First-principles data

Ga-Zn-O in the amorphous phase (Ga:Zn at. ratio 5:1), O atom (bonded to 3 Ga at 1.84 to 2.10 Å), sample 7, generated by quenching, no defect introduced | LAK on r2SCAN geometries (remark: such values missed their lab check; a learned potential made the glass) | quadrupole coupling C_Q of ¹⁷O: 6.13 MHz
amorphous In-Ga-Zn oxide (In:Ga:Zn = 1:4:1), O atom (of a hydroxyl; neighbours Ga at 1.92 Å (which has 5 O), Zn at 2.17 Å (5 O), Zn at 2.31 Å (5 O); H at 0.984 Å; 0.98 Å from the defect) at interstitial H (charge -1; as a hydroxyl; nearest metals Ga at 2.5 Å, Zn at 2.5 Å, Ga at 2.5 Å, Ga at 2.5 Å and Ga at 2.7 Å) | r2SCAN (remark: such values missed their lab check; a learned potential made the glass; metals trap two of the electrons, and in HSE06 such forms are almost never as stable as charge +1; includes a lasting rearrangement of the glass) | quadrupole coupling C_Q of ¹⁷O: -3.73 MHz | field-gradient asymmetry η: 0.76
In-Ga-Zn oxide (amorphous, 3:1:1 metal atomic ratio), O atom (bonded to 2 In and 2 Zn at 1.97 to 2.14 Å), sample 6, generated by quenching, no defect introduced | LAK on r2SCAN geometries (remark: such values missed their lab check; a learned potential made the glass) | quadrupole coupling C_Q of ¹⁷O: 3.01 MHz
Ga-Zn-O in the amorphous phase (Ga:Zn at. ratio 2:1), O atom (bonded to 2 Ga and 2 Zn; to 1 Ga and 2 Zn without the defect; 2.54 Å from the defect) at interstitial H (charge -1; as H on metal; nearest metals Ga at 1.6 Å, Zn at 2.5 Å, Zn at 3.0 Å, Zn at 3.1 Å and Zn at 3.2 Å) | LAK on r2SCAN geometries (remark: such values missed their lab check; a learned potential made the glass; usually not the lowest form at this charge) | quadrupole coupling C_Q of ¹⁷O: -3.30 MHz